First-principles data

Compound, Case, Functional, Remark, Intensity-weighted average harmonic wavenumber [1/cm]
amorphous SiO2 with 4.1 OH per nm², "band of the antisymmetric deformation of CH3 bonded to N (mixed with the antisymmetric deformation of CH3 bonded to C; scissor of CH2 bonded to C and N; 4 modes per cell) at the reacting site before the step (O)2Hf(NEtMe)2* + H2O → (O)2Hf(NEtMe)(OH)* + HNEtMe (earlier: Hf(NEtMe)4 binds at O-H and loses NEtMe as HNEtMe, then the grafted group loses NEtMe as HNEtMe to another O-H), 1.5 nm² cell", PBEsol, "such values missed their lab check in r2SCAN+rVV10; one small patch, and a learned potential made the glass", 1410